BaInZn (C2/m), (010) surface, 10.0 Å film by r2SCAN => D(E) averaged from about 0.2 eV below to about 0.2 eV above E_F 0.626 states/eV per atom
In2Ir2Sr (P4/nmm) by r2SCAN+rVV10 => D(E) averaged from about 0.2 eV below to about 0.2 eV above E_F 0.390 states/eV per atom
Ga5Mn2 (P4/mbm), (100) surface, 8.7 Å film by LDA => D(E) averaged from about 0.2 eV below to about 0.2 eV above E_F 0.501 states/eV per atom, spin polarization P close to the Fermi level -29.50 %, maximum atom-resolved spin moment 2.745 μ_B
Nb2S6W (C2/m) by r2SCAN-L (remark: doubtful) => D(E) averaged from about 0.2 eV below to about 0.2 eV above E_F 0.326 states/eV per atom
PSe2Ti2 (R-3m), 2D sheet, 1 layer by rVV10 => D(E) averaged from about 0.2 eV below to about 0.2 eV above E_F 0.425 states/eV per atom
Ge4Pd5Pt4 (I4/m), (101) surface, 7.4 Å film by HISS => D(E) averaged from about 0.2 eV below to about 0.2 eV above E_F 0.296 states/eV per atom
PdSe2Sn, (11-20) slab, about 8 Å thick (on the ordered crystal's own axes) by r2SCAN => D(E) averaged from about 0.2 eV below to about 0.2 eV above E_F 0.606 states/eV per atom
Al2GaNi4Y (R-3m), (11-20) surface, 6.0 Å film by LDA => D(E) averaged from about 0.2 eV below to about 0.2 eV above E_F 0.645 states/eV per atom
Al2La3Mg (P4/mmm) by r2SCAN+SOC => D(E) averaged from about 0.2 eV below to about 0.2 eV above E_F 0.675 states/eV per atom
D019 InTi3 (P63/mmc), (10-10) surface, 15.2 Å film by PBEsol => D(E) averaged from about 0.2 eV below to about 0.2 eV above E_F 1.253 states/eV per atom
Ag3Cu4 (Cm) by r2SCAN => D(E) averaged from about 0.2 eV below to about 0.2 eV above E_F 0.251 states/eV per atom
Zr4Mn (I4/m), (101) surface, 8.9 Å film by v2-sregTM => D(E) averaged from about 0.2 eV below to about 0.2 eV above E_F 1.101 states/eV per atom
Ca3MgIn (Cmcm), (001) surface, 8.2 Å film by r2SCAN => D(E) averaged from about 0.2 eV below to about 0.2 eV above E_F 0.715 states/eV per atom
Pd4Te (Fdd2), (010) surface, 6.6 Å film by PBEsol => D(E) averaged from about 0.2 eV below to about 0.2 eV above E_F 0.789 states/eV per atom
FeGaV2 (Ama2) by r2SCAN => D(E) averaged from about 0.2 eV below to about 0.2 eV above E_F 0.609 states/eV per atom, G_Hill 107.0 GPa, Hill-averaged Young's modulus 274.2 GPa, Voigt-Reuss-Hill Poisson ratio ν_VRH 0.281, longitudinal wave velocity of the polycrystalline aggregate 6.780 km/s, shear sound speed (polycrystalline) 3.740 km/s
yttrium disilicide, (110) slab, about 8 Å thick, with Lu for the outermost Y by HSE06 => D(E) averaged from about 0.2 eV below to about 0.2 eV above E_F 0.370 states/eV per atom
Cu6NiSc2 (C2/m) by HSE06 => D(E) averaged from about 0.2 eV below to about 0.2 eV above E_F 0.306 states/eV per atom
Hf6MoAl (I4/mmm), (100) surface, 11.3 Å film by r2SCAN+rVV10+SOC => D(E) averaged from about 0.2 eV below to about 0.2 eV above E_F 0.859 states/eV per atom
NbRu3 (P63/mmc), (0001) surface, 4.3 Å film by rev-vdW-DF2 => D(E) averaged from about 0.2 eV below to about 0.2 eV above E_F 1.296 states/eV per atom
Au2Zn4Zr3 (C2/m) by HISS => D(E) averaged from about 0.2 eV below to about 0.2 eV above E_F 0.529 states/eV per atom
PdZn3 (Pm-3m), (111) surface, 8.8 Å film by r2SCAN => D(E) averaged from about 0.2 eV below to about 0.2 eV above E_F 0.436 states/eV per atom
Zr8CN2 (C2/m), (001) surface, 14.6 Å film by vdW-DF2 => D(E) averaged from about 0.2 eV below to about 0.2 eV above E_F 0.940 states/eV per atom
In3Mg8 (C2/m), (100) surface, 14.4 Å film by TM => D(E) averaged from about 0.2 eV below to about 0.2 eV above E_F 0.432 states/eV per atom
ScNiSi3 (Cmmm), (100) surface, 5.7 Å film by BEEF-vdW => D(E) averaged from about 0.2 eV below to about 0.2 eV above E_F 0.521 states/eV per atom